Simulation summary

With DFT-r2SCAN, we obtain for an O atom (neighbours Zn at 1.92 Å (which has 3 O), Zn at 2.02 Å (4 O), Zn at 2.11 Å (4 O), In at 2.12 Å (5 O); 3.0 Å from the defect) at an O vacancy holding one H (charge +1; as H on metal; the missing O was bonded to 1 Ga and 2 Zn; nearest metals Ga at 1.8 Å, Zn at 2.1 Å, Zn at 2.8 Å, In at 3.1 Å and Ga at 3.7 Å) in amorphous InGaZnO4 of low density (4.75 g/cm³) (remark: not checked against measurements; a learned potential made the glass; without the cell's charged background, about 0.2 eV higher per unit of positive charge; with the core hole its sign may differ) an initial-state contribution to the O 1s binding energy shift from the average over O atoms in the defect-free film of 0.48 eV and an initial-state contribution to the O 1s binding energy shift, referenced to the same atom with no defect present of 0.45 eV.
Calculations on TS3 for Si–Ge bond cleavage in SiH(SiH3)2-GeH3 (SiGe cluster model) by aqueous OH⁻ (3 further explicit waters, etchant at 1 mol/L, associative path; at this point: H transfer) with B3LYP-D4/C-PCM yield a silicon–germanium separation along the bond to the leaving group of 4.062 Å and a modulus of the imaginary frequency ωi of 1361 cm-1.
With DFT-r2SCAN, we obtain for aluminium [Fm-3m] (under uniaxial tension along [210], all other stress components relaxed) (remark: this method missed its lab check) an ideal strength in tension (first peak of the true stress vs. strain curve) of 6.97 GPa and a theoretical strength as a fraction of the modulus of elasticity E of 0.063.
With ωB97M-V/SMD//B3LYP-D4 with no outer waters, we obtain for the aqueous equilibrium [Ru(H2O)6]²⁺ + SO4²⁻ ⇌ [Ru(SO4)(H2O)5] + H2O (ligand, in any protonation state: sulfate) (remark: this method missed its lab check; the method's mean absolute error on like measurements is 8.1 log units; a structure keeps a stray imaginary mode) a log10 of the association constant at 25 °C of 11.5 and a standard reaction Gibbs energy at 25 °C of -65.4 kJ/mol.
Calculations on gaseous Hf(NMe2)2(OiPr) (name: bis(dimethylamido)(isopropoxo)hafnium) with ωB97X-D3(BJ) yield a zero-point energy EZP of 7.115 eV.
With LAK with a full core hole on r²SCAN geometries, we obtain for an O atom (neighbours Zn at 1.91 Å (which has 4 O), Zn at 1.98 Å (3 O), In at 2.11 Å (6 O)) in a-InGaZnO (In:Ga:Zn = 2:2:1) (defect-free, melt-quenched sample 3, broadened by 1 eV, energy scale aligned to the experimental peak of ZnO) (remark: not checked against measurements; a learned potential made the glass) an O K-edge XAS peak cross-section (1st of 3 peaks) of 0.91 Mb, a σ_peak (O K-edge, 2nd of 3 peaks) of 0.71 Mb and an O K-edge XAS peak height (absolute cross section, 3rd of 3 peaks) of 0.35 Mb.
Calculations on a free-standing (112) film of 8 cation layers cut from tetragonal (P42/nmc) HfO2 (indexed on a 3.6 × 3.6 × 5.2 Å cell, at -3% biaxial strain, bare) with HSE06 on r²SCAN+rVV10 geometries (remark: not checked against measurements; it may have no barrier to the lower form; only metastable) yield a surface energy per unit area (mean of both faces, relative to the equally strained crystal) of 1.54 J/m2, an energy relative to the unstrained bulk monoclinic (P21/c) phase of 630.1 meV per cation and a magnitude of the vacuum potential step across the slab of 0.00 eV.
With rev-vdW-DF2, we obtain for the elementary step CH3C(CH)CH* + * → CH3CCH* + CH* on Mo(321) (remark: not checked against measurements) a ΔE_rxn (species adsorbed separately) of -0.48 eV.
With r²SCAN on HSE06 geometries, we obtain for Te_{Si}-Va_{Si} in diamond cubic elemental silicon [Fd-3m] (charge -1, spin 1/2, about Cs symmetry, nucleus: Te with 3 Si at 2.62 to 2.64 Å, part of the defect, 3.32 Å from the atom with the most spin) a Voronoi spin population of the atom of 0.015 electrons.
With harmonic transition-state theory on RPBE//rev-vdW-DF2, we obtain for the splitting of surface-bound CH3CHCH2 into surface-bound CH3CHCH and one hydrogen adatom on the molybdenum/silicon-terminated (110) face of tetragonal MoSi2 a log₁₀ of the forward rate constant kf (s⁻¹) at 200 °C of 7.7, a log₁₀ of the forward rate constant kf (s⁻¹) at 300 °C of 8.7, a log₁₀ of the forward rate constant kf (s⁻¹) at 400 °C of 9.4, a log10 of the reverse reaction rate per site in s⁻¹ at unit coverages and 300 °C of 7.6 and a log10 of the fraction of gas-phase collisions with the surface that lead to reaction at 300 °C of -8.3.
With HSE06 on r²SCAN geometries, we obtain for a Ga atom (bonded to 4 O at 1.78 to 1.85 Å) in amorphous gallium-zinc oxide (1:1 Ga:Zn) (quenched, defect-free, sample ID 1) (remark: such values missed their lab check; a learned potential made the glass) a C_Q (e²qQ/h) of ⁷¹Ga of -16.4 MHz.
Calculations on a C atom (in C4CoO4; bonded to O and Co, and to Co and Si of the surface) of reacted Co2(CO)8 (split into 2 × C4CoO4 (on Co and Si)) on adsorbate-free CoSi2(111) cut to expose an intact Si-Co-Si sandwich layer (surface coverage 0.91 nm⁻²) with r²SCAN+rVV10 (remark: other products may be lower) yield a bond distance R(C–O) of 1.27 Å, a bond distance R(C–Co) of 1.83 Å, an interatomic distance of the C-Co bond (adsorbate to substrate) of 1.82 Å, an interatomic distance of the C-Si bond (adsorbate to substrate) of 2.12 Å and a vertical distance above the highest heavy atom of the adsorbate-free surface of 1.3 Å.
Calculations on As in place of one Ru atom in the top plane of the Al/Ru-terminated RuAl(110) surface with BEEF-vdW on rescaled rev-vdW-DF2 geometries (remark: the same calculation in rev-vdW-DF2 missed its lab check on pure metals) yield a substitutional impurity formation energy (μ_As set by gaseous AsH3 minus 3/2 H2, μ_Ru by bulk solid Ru) of -1.36 eV and a segregation energy E_seg with respect to the same type of site at a depth of 4.2 Å (negative if this site is favoured) of -2.03 eV.
Calculations on the etch step (*O)3SiCl + HF(g) → (*O)3SiF + HCl(g) (HF replacing Cl) on (101) surface of α-cristobalite SiO2 with a single-silanol density of 4.9 nm⁻² (lateral cell size: 1.63 nm²) with HSE06-D3(BJ)//r²SCAN+rVV10 with a CCSD(T) cluster correction (remark: not checked against measurements) yield an energy change on adsorption of the intact reactant (negative if bound) of -0.67 eV, an E(separated products) − E(separated reactants) of -0.54 eV, a relative energy of the adsorbed product state (separated reactants = 0) of -0.84 eV and a desorption energy E_des of the volatile product of 0.31 eV.
With ωB97M-V//ωB97X-D3(BJ), we obtain for the gas-phase dissociation AlH2(NHtBu) → AlH2 + NHtBu (remark: not checked against measurements) a dissociation energy at 0 K of 4.44 eV.
Calculations on the gas-phase dissociative electron attachment e⁻ + Ru(cod)(CO)3 → Ru(CO)3⁻ + cod (cod: 1,5-cyclooctadiene) with r²SCAN-D4//ωB97X-D3(BJ) (remark: not checked against measurements) yield a thermodynamic threshold (T = 0 K) of 0.52 eV.